Calculated properties

Q: What does G0W0@ωB97X-D3(BJ)//ωB97X-D3(BJ) give for gaseous IrCp(CO)(SMe2) (name: carbonyl(cyclopentadienyl)(dimethyl sulfide)iridium) (remark: not checked against measurements)?
A: The EB of occupied level 25 (numbered from the HOMO, degenerate levels grouped) is 22.5 eV, the EB of occupied level 26 (numbered from the HOMO, degenerate levels grouped) is 23.1 eV, the EB of occupied level 27 (numbered from the HOMO, degenerate levels grouped) is 25.5 eV, the EB of occupied level 28 (numbered from the HOMO, degenerate levels grouped) is 27.0 eV and the EB of occupied level 29 (numbered from the HOMO, degenerate levels grouped) is 32.7 eV.

Task: estimate the G0W0@ωB97X-D3(BJ)//ωB97X-D3(BJ) result for gaseous Pt(OH)(dmap) (name: (1-dimethylamino-2-propoxo)(hydroxo)platinum) (remark: not checked against measurements).
Answer: EB of occupied level 25 (numbered from the HOMO, degenerate levels grouped) 28.9 eV, EB of occupied level 26 (numbered from the HOMO, degenerate levels grouped) 29.4 eV and EB of occupied level 27 (numbered from the HOMO, degenerate levels grouped) 30.2 eV

Task: estimate the G0W0@ωB97X-D3(BJ)//ωB97X-D3(BJ) result for gaseous WCl5(thf) (name: pentachloro(tetrahydrofuran)tungsten) (remark: not checked against measurements).
Answer: EB of occupied level 25 (numbered from the HOMO, degenerate levels grouped) 21.0 eV, EB of occupied level 26 (numbered from the HOMO, degenerate levels grouped) 21.0 eV, EB of occupied level 27 (numbered from the HOMO, degenerate levels grouped) 24.5 eV, EB of occupied level 28 (numbered from the HOMO, degenerate levels grouped) 24.5 eV, EB of occupied level 29 (numbered from the HOMO, degenerate levels grouped) 24.5 eV and EB of occupied level 30 (numbered from the HOMO, degenerate levels grouped) 24.6 eV

Q: What does G0W0@ωB97X-D3(BJ)//ωB97X-D3(BJ) give for gaseous iPr-amd (name: the neutral radical of the N,N'-diisopropylacetamidinato ligand) (remark: not checked against measurements)?
A: The EB of occupied level 25 (numbered from the HOMO, degenerate levels grouped) is 24.9 eV, the EB of occupied level 26 (numbered from the HOMO, degenerate levels grouped) is 26.8 eV, the EB of occupied level 27 (numbered from the HOMO, degenerate levels grouped) is 27.3 eV and the EB of occupied level 28 (numbered from the HOMO, degenerate levels grouped) is 29.1 eV.

Q: What does G0W0@ωB97X-D3(BJ)//ωB97X-D3(BJ) give for gaseous PtF(acac) (name: (acetylacetonato)fluoroplatinum) (remark: not checked against measurements)?
A: The EB of occupied level 25 (numbered from the HOMO, degenerate levels grouped) is 25.4 eV, the EB of occupied level 26 (numbered from the HOMO, degenerate levels grouped) is 32.6 eV and the EB of occupied level 27 (numbered from the HOMO, degenerate levels grouped) is 33.2 eV.